Simulation summary

bare ruthenium(0001), reaction Ru(tmm)(CO)3 → Ru(tmm)(CO)2* + CO* (Ru(tmm)(CO)3 = tricarbonyl(trimethylenemethane)ruthenium) at a full inhibitor layer of benzenethiol (bound by PhSH → C6H5S* + ½ H2; 1.9 per nm²), less one molecule per cell,, 1.57 nm² cell
functional: optB88-vdW//r2SCAN+rVV10
remark: not checked against measurements; an unconfirmed saddle; the inhibitors move aside, over an unknown barrier
apparent activation energy relative to the separated reactants: -3.07 eV
energy barrier with respect to the adsorbed state: -0.09 eV
E$_{TS}$(inhibited) − E$_{TS}$(uninhibited), each at its best site: 0.08 eV

Si(100)-2×1 fully covered by H–Si–Si–NH$_{2}$ dimers with the same orientation along the row, reaction [C4H9S]* + MoCl5 → Cl* + [C4H9S]MoCl4 at a full inhibitor layer of butanethiol (bound by BuSH + NH2* → C4H9S* + NH3; 3.4 per nm²), 1.18 nm² cell, gas at 10 Pa
functional: transition-state theory on rev-vdW-DF2//r2SCAN+rVV10
remark: not checked against measurements; with estimated vibrations
log10[k(400 °C)/s⁻¹] for the adsorbed precursor state reacting: 3.0

wurtzite CoO(0001) with 5.7 bridging OH per nm² (a model of cobalt's native oxide), reaction [C2H5O]* + Ru(tmm)(CO)3 → [C2H5O]Ru(tmm)(CO)2* + CO (Ru(tmm)(CO)3 = tricarbonyl(trimethylenemethane)ruthenium) at a full inhibitor layer of ethanol (bound by EtOH + OH* → C2H5O* + H2O; 5.7 per nm²), less one molecule per cell,, 1.40 nm² cell, gas at 10 Pa
functional: transition-state theory on HSE06-D3(BJ)//r2SCAN+rVV10
remark: not checked against measurements; from a constrained structure, not a true saddle; other bonds change too; with estimated vibrations
log10[k(250 °C)/s⁻¹] for the adsorbed precursor state reacting: -21.9

bare tungsten(110), tetrakis(dimethylamido)molybdenum adsorbed on a full inhibitor layer of aniline (bound by aniline → C6H6N* + ½ H2; 2.7 per nm²), less one molecule per cell,, 1.48 nm² cell, gas at 10 Pa
functional: transition-state theory on optB88-vdW//r2SCAN+rVV10
remark: not checked against measurements; its electronic state is in doubt; with estimated vibrations
log10 of the equilibrium fractional coverage by the intact molecule at 250 °C, ignoring reactions: -5.3